{"formula": "gas-phase dissociative electron attachment e⁻ + IrCp(CO)(SMe2) → IrCp(CO)⁻ + Me2S", "xc": "PBE0-D3(BJ)//ωB97X-D3(BJ)", "remark": "not checked against measurements", "thermochemical threshold energy at 0 K [eV]": 0.64}
{"formula": "step from cyclo[C(CH2CH3)(O)CCCHCH]* and O* (initial state) to cyclo[C(CH2CH3)(O)CCCCH]* and OH* (final state) on the Ru(10-15) facet", "xc": "RPBE//rev-vdW-DF2", "remark": "not checked against measurements", "reaction energy (each species adsorbed separately) [eV]": 0.42}
{"formula": "Ni(iPr-dad)2 adsorbed on Ni/Si-terminated NiSi(111) precovered with 13.0 Si per nm²", "case": "1.54 nm² cell, iPr-dad: 1,4-diisopropyl-1,4-diazabutadiene", "xc": "rev-vdW-DF2", "remark": "this method missed its lab check on clean surfaces; the search may have missed a lower arrangement of the layer; it binds differently on the clean surface", "change in adsorption energy from the clean surface (positive if weaker) [eV]": 0.65}
{"formula": "N on O's site in amorphous Ga-Zn oxide (Ga:Zn = 1:5)", "case": "at an O site originally bonded to Ga at 1.82 Å, Zn at 1.96 Å, Zn at 2.02 Å, Zn at 2.38 Å, Fermi level at the conduction band minimum, against ½N2 and ½O2", "xc": "HSE06 hybrid DFT", "remark": "a learned potential made the glass; not checked against measurements, and a related check on crystals missed; one site in one model", "formation energy (charge +1) [eV]": 5.76, "formation energy (charge -1) [eV]": 3.40}
{"formula": "adatom on Mo(110)", "case": "reaction Mo(CO)4* + CO(g) → Mo(CO)5* at the added Mo atom (originally bonded to 4 Mo), surface unit cell of 1.75 nm²", "xc": "RPBE//r2SCAN+rVV10", "remark": "not checked against measurements; a ligand lies nearer to the terrace than to the adatom; a state may be metastable", "reaction energy of the ligand's uptake [eV]": -1.52}
{"formula": "phosphorus at the coincidence-lattice interface between Rh(111) and the N-terminated (000-1) face of wurtzite-structure AlN", "case": "one solute per 0.75 nm² of interface, lattice-matched at 4:3 surface cells with a 30° twist, mismatch strain of -0.1% and -0.1% taken up by AlN", "xc": "RPBE", "remark": "the same calculation in r2SCAN missed its lab check; an idealized interface, with no sites tried inside the AlN; includes a transfer of charge that parted faces wouldn't have", "Rice-Wang change in the work of separation per solute atom (negative if embrittling) (solute on the AlN fracture surface) [eV]": -1.17}
{"formula": "amorphous In-Ga-Zn-O (In:Ga:Zn = 5:1:3)", "case": "In atom (neighbours O at 2.09, 2.13, 2.15, 2.24 and 2.25 Å; nearest metal Zn at 3.22 Å; 2.18 Å from the defect) at an O vacancy (charge +1; the missing O was bonded to 2 In and 2 Zn; nearest metals Zn at 1.7 Å, In at 2.1 Å, In at 2.2 Å, Zn at 2.9 Å and Zn at 3.4 Å)", "xc": "HSE06 on r2SCAN geometries", "remark": "not checked against measurements; a learned potential made the glass; the structure isn't a minimum in HSE06; it may ionize in a larger cell; this method's Ga and In couplings were 30 to 70% too small in two measured radicals; the isotropic part lacks core polarization; this form is never the stable one in HSE06", "isotropic ¹¹⁵In hyperfine coupling [MHz]": 258, "principal ¹¹⁵In hyperfine value (smallest in size) [MHz]": 238, "principal ¹¹⁵In hyperfine value (middle in size) [MHz]": 239, "principal ¹¹⁵In hyperfine value (largest in size) [MHz]": 297}
{"formula": "H-terminated Si(110) (one H per surface Si atom)", "case": "etch step (*Si)(*SiH)2Si(OH) + H2O(g) + NH3(g) → (*Si)(*SiH)Si(OH)2 + *SiH2 + NH3(g) (H2O breaking the Si-Si chain bond, with NH3 as the proton's relay), 1.25 nm² supercell", "xc": "HSE06-D3(BJ)//r2SCAN+rVV10 with a ωB97M-V cluster correction", "remark": "not checked against measurements", "co-adsorption energy of both molecules before reaction (negative if bound) [eV]": -0.84, "reaction energy (from the separated reactants to the separated products) [eV]": 0.10, "reaction energy (from the separated reactants to the adsorbed products, before desorption) [eV]": -0.39, "desorption energy of the gaseous product [eV]": 0.49}
{"formula": "perovskite polymorph of NaTaO3", "case": "stress-free Pnma crystal, a ≤ b ≤ c along the pseudocubic cell edges", "xc": "DFT (PBEsol)", "remark": "the same calculation in PBEsol on the r2SCAN+rVV10 structure missed its lab check", "optical permittivity along a": 5.28, "optical permittivity along b": 5.28, "optical permittivity along c": 5.27}
{"formula": "IrCl(CO)3* + AlI2* → Ir(CO)3* + AlClI2* on IrAl(110) (Al/Ir termination)", "xc": "optB88-vdW//rev-vdW-DF2", "remark": "this method puts whole depositions too far uphill", "reaction energy (each species adsorbed separately) [eV]": -1.41}
{"formula": "hydroxylated alpha-Al2O3 (0001) carrying 15.3 × 10¹⁴ bridging OH/cm²", "case": "band of the O-H stretch of hydrogen-bonded OH bonded to two Al and Mo (the higher in wavenumber of 2 such; one mode per cell) at the reacting site after the step O-H* + MoOCl4 → O-MoOCl3* + HCl, 1.4 nm² supercell", "xc": "r2SCAN+rVV10", "remark": "such values missed their lab check in r2SCAN+rVV10; the product may have lower forms; rough for a hydrogen-bonded group", "anharmonic wavenumber (Morse estimate) [cm-1]": 3338}
{"formula": "the aqueous reaction HCl + Ga(OH)2(NHGa(OH)2(H2O))(H2O) → Ga(OH)2(NH2)(H2O) + GaCl(OH)2(H2O)", "case": "undissociated molecules at 1 mol/L in pure water, no explicit solvent", "xc": "ωB97M-V/SMD//B3LYP-D4", "remark": "checked against only a few measurements", "Gibbs energy of reaction at 25 °C [kJ/mol]": -77.1, "electronic energy of reaction [kJ/mol]": -63.1}
{"formula": "gaseous La(tBu)Cl2", "case": "name: (tert-butyl)dichlorolanthanum", "xc": "B2GP-PLYP-D3(BJ)//ωB97X-D3(BJ)", "remark": "not checked against measurements", "vertical ionization energy [eV]": 7.74, "adiabatic ionization energy (the cation is rearranged) [eV]": 6.94, "vertical electron affinity [eV]": 0.93, "adiabatic electron affinity [eV]": 1.04, "anion vertical detachment energy [eV]": 1.11}
{"formula": "SiO2 on Si(001) (model 2)", "case": "Si dangling bond (backed by three Si, a centre of the Pb family) near the interface, 1.2 Å into the Si from interface 2, total charge 0, reaction: Si-H + H2O → Si-OH + H2", "xc": "r2SCAN + harmonic transition-state theory", "remark": "one path at one site in one model; a route with other bond changes is lower; only H's modes are counted; no tunnelling; not checked against measurements", "kinetic isotope effect on the forward rate, hydrogen over deuterium (at 125 °C)": 4.3, "kinetic isotope effect on the forward rate, hydrogen over deuterium (at 400 °C)": 2.6, "kinetic isotope effect on the reverse rate, hydrogen over deuterium (at 125 °C)": 2.2, "kinetic isotope effect on the reverse rate, hydrogen over deuterium (at 400 °C)": 2.1}
{"formula": "interstitial H in amorphous Ga-Zn oxide (Ga:Zn = 2:1)", "case": "168-atom sample no. 5", "xc": "DD-PBE0 + transition-state theory with r2SCAN prefactors", "remark": "a learned potential made the glass; the activation energy is too high, to judge by measurements", "log10 of the defect's diffusivity in cm²/s (at 100 °C, Fermi level at the conduction band minimum, with trapping at charge -1)": -39.9, "log10 of the defect's diffusivity in cm²/s (at 200 °C, Fermi level at the conduction band minimum, with trapping at charge -1)": -31.7, "log10 of the defect's diffusivity in cm²/s (at 300 °C, Fermi level at the conduction band minimum, with trapping at charge -1)": -26.4, "log10 of the defect's diffusivity in cm²/s (at 400 °C, Fermi level at the conduction band minimum, with trapping at charge -1)": -22.6}
{"formula": "methylated a-SiO2 representing SiOCH, with surface densities of 2.8 nm⁻² for Si-CH3 and 1.4 nm⁻² for OH", "case": "reaction [C4H9O3P]H* + MoO2Cl2 → [C4H9O3P]MoO2Cl* + HCl at a full inhibitor layer of butylphosphonic acid (bound by BuPO3H2 + OH* → PC4H10O3* + H2O; 0.7 per nm²), 1.45 nm² surface unit cell", "xc": "r2SCAN+rVV10", "remark": "not checked against measurements; from a constrained structure, not a true saddle; one patch of a glass that a learned potential made; the constraint may raise the top; the slab may have a lower form", "transition-state energy (relative to the separated reactants) [eV]": -0.31, "activation barrier (from the adsorbed state) [eV]": 0.61}
{"formula": "the aqueous equilibrium [NbO(OH)3(H2O)2] + C2H2O4 ⇌ [NbO(C2O4)(OH)(H2O)2] + 2 H2O", "case": "ligand, in any protonation state: oxalate", "xc": "ωB97M-V/SMD//B3LYP-D4 with no outer waters", "remark": "not checked against measurements, and ωB97M-V/SMD's mean absolute error on binding constants is 8.1 log units", "log10 of the equilibrium constant at 25 °C": 8.7, "standard Gibbs energy of reaction at 25 °C [kJ/mol]": -49.6}
{"formula": "Ga2O3 in the amorphous state", "case": "Ga atom (neighbours O at 1.85, 1.88, 1.90 and 1.96 Å; nearest metal Ga at 2.99 Å; 3.76 Å from the defect) at an O vacancy (charge +1; the missing O was bonded to 3 Ga; nearest metals Ga at 1.7 Å, Ga at 1.7 Å, Ga at 1.8 Å, Ga at 3.7 Å and Ga at 3.7 Å)", "xc": "HSE06 on r2SCAN geometries", "remark": "a learned potential made the glass; this form is never the stable one in HSE06", "net s spin on the atom (in its PAW sphere) [electrons]": 0.005, "net p spin on the atom (in its PAW sphere) [electrons]": 0.005, "net d spin on the atom (in its PAW sphere) [electrons]": 0.001}
{"formula": "near-interfacial C DB (three back bonds to Si) with added F in a stack of Al2O3 on (0001)-face 4H-SiC", "case": "depth 1.0 Å in the 4H-SiC, Al2O3 on C-face (000-1), interface 2", "xc": "HSE06 hybrid DFT", "remark": "one site in one model", "net spin moment (charge state -2) [μB]": 0.00, "length of the F atom's shortest bond, to C (charge state -2) [Å]": 1.455, "intrinsic atomic orbital (IAO) charge of the F atom (charge state -2) [e]": -0.31}
{"formula": "B1 magnesium oxide", "case": "hydrogen interstitial adjacent to a missing magnesium atom (H_i–v_Mg), lowest formation energy configuration for each q", "xc": "HSE06 hybrid DFT", "remark": "not checked against measurements", "relaxation volume (charge +1, Fermi level at the valence band top) [Å³]": 2.9, "relaxation volume (charge +1, Fermi level at the conduction band bottom) [Å³]": 13.3}
{"formula": "OH-terminated amorphous HfO2 (6.7 OH nm⁻²)", "case": "reaction HfI4 → HfI3* + I*, 1.19 nm² surface unit cell", "xc": "r2SCAN+rVV10", "remark": "one patch of a glass that a learned potential made", "Bader charge of the reacting O atom at the transition state [e]": -1.32, "Bader charge of the reacting I atom at the transition state [e]": -0.70}
{"formula": "tungsten disilicide", "case": "crystal surface cut parallel to the (1 1 -1) plane, C11b structure, unreconstructed, vicinal to (110), second lowest-energy edge termination in PBEsol at midway chemical potentials, whose least coordinated atom is Si with 5 neighbours, stoichiometric", "xc": "DFT (PBEsol)", "remark": "not checked against measurements", "work function [eV]": 4.61}
{"formula": "4H-silicon carbide", "sg": "P63mc, hexagonal", "case": "copper atom occupying a silicon lattice site (CuSi), 4H polytype, charge 0, spin 3/2, on the hexagonal site of Si, about C3v symmetry, nucleus: Cu with 4 C at 2.01 to 2.02 Å, part of the defect and with the most spin", "xc": "PBEsol on HSE06 geometries", "remark": "not checked against measurements", "quadrupole coupling eQVzz/h of ⁶³Cu [MHz]": -1.50}
{"formula": "the second transition state in the aqueous cleavage of the Si-O bond of Si(NH2)(OH)2-OSiH3 (a cluster model of silicon oxynitride) by HF", "case": "3 further explicit waters, etchant at 1 mol/L, associative path; at this point: Si-O forms", "xc": "ωB97M-V/SMD//B3LYP-D4", "Si-O Wiberg bond order (bond to the leaving group)": 0.62, "intrinsic atomic orbital charge on the central Si [e]": 1.90, "intrinsic atomic orbital charge on the leaving O [e]": -1.00, "Si-O Wiberg bond order (forming bond)": 0.04}
{"formula": "ferroelectric lithium tantalate", "sg": "R3c, rhombohedral", "case": "carbon atom occupying a lithium lattice site (CLi)", "xc": "DD-RSH-CAM", "transition level above valence band (+3/+1) [eV]": 4.96, "transition level below conduction band (+3/+1) [eV]": 1.66}
{"formula": "H at the coincidence interface of Ru(0001) with bcc Ta(110)", "case": "one solute atom per 0.76 nm², matched at 6:5 surface cells, rotated by 19.5°, Ta strained by 0.2% and -1.8%", "xc": "r2SCAN meta-GGA", "remark": "not checked against measurements; an idealized interface, with no sites tried inside the Ta", "segregation energy from an interstitial site in bulk Ru (negative if bound) (most stable site) [eV]": -0.63}
{"formula": "isolated neutral C–Ni diatomic system", "case": "vs. E_cm, classical scattering on the repulsive part of V(r), lowest state found", "xc": "scalar-relativistic r2SCAN", "remark": "not checked against measurements", "momentum-transfer cross section (at 100 eV) [Å²]": 1.77, "momentum-transfer cross section (at 300 eV) [Å²]": 1.06, "momentum-transfer cross section (at 1000 eV) [Å²]": 0.506, "momentum-transfer cross section (at 3000 eV) [Å²]": 0.209}
{"formula": "H interstitial in amorphous In-Ga-Zn-O (In:Ga:Zn = 1:2:1)", "case": "simulation cell of 171 atoms, sample ID 2", "xc": "r2SCAN meta-GGA", "remark": "a learned potential made the glass; not checked against measurements; the RPA puts such levels lower in energy", "transition level below conduction band (+1/-1, between each charge's most stable site, counting only the hydride at -1) [eV]": -1.00, "transition level below conduction band (+1/-1, between each charge's most stable site) [eV]": -0.69}
{"formula": "single Li atom on freestanding pristine monolayer NbS2 in the 1H phase", "case": "saddle-point geometry for through-sheet diffusion", "xc": "rev-vdW-DF2", "distance from the sheet's mid-plane [Å]": 0.00, "Bader charge of Li [e]": 0.79, "Hirshfeld moment of Li [μB]": 0.00, "net spin moment [μB]": 0, "shortest Li-Nb distance [Å]": 2.24, "shortest Li-S distance [Å]": 2.42}
{"formula": "2 ML of pseudomorphic Nb on Ta(110)", "xc": "DFT (PBEsol)", "remark": "the added element's arrangement is assumed", "work function [eV]": 4.59}
{"formula": "clean AlN(10-10)", "case": "surface N atom (bonded to 2 Al, and to S of the adsorbate; 0.4 Å above the adsorbate-free surface's top heavy atom) beside reacted SF6 (split into F3S (on N) and 3 × F (on Al)), adsorbate coverage of 1.08 per nm²", "xc": "r2SCAN on r2SCAN+rVV10 geometries", "remark": "other products may be lower; less sure, as electrons probably drifted into a level that the hole pulls down", "Bader charge of N (with the core hole, counting its charge) [e]": -1.44}
{"formula": "W(OH)⁻ formation through loss of neutral OH in DEA to gaseous W(OH)2", "xc": "CCSD(T)//ωB97X-D3(BJ)", "remark": "not checked against measurements; a ground state's spin is unsure", "thermochemical threshold energy at 0 K [eV]": 4.44}